First-principles data

Q: What does optB88-vdW give for Tl2SeI4 (space group I4/mmm, #139)?
A: The calculated smallest direct gap is 1.117 eV.

Q: What does DSH give for CsLiCdS2 (space group I-4m2, #119)?
A: The calculated smallest direct gap is 3.950 eV.